Simulation summary

[r2SCAN+rVV10] rhombohedral ZnInSbSe (space group R3m): shear modulus = 22 GPa, E-modulus = 58 GPa
[r²SCAN] GdAsO3 (space group P21/c): shear modulus = 42 GPa, E-modulus = 109 GPa
[r²SCAN] tetragonal V8Cr (space group I4/mmm): shear modulus = 41 GPa, E-modulus = 112 GPa
[r²SCAN] kotulskite (palladium monotelluride) (space group P63/mmc): shear modulus = 20 GPa, E-modulus = 56 GPa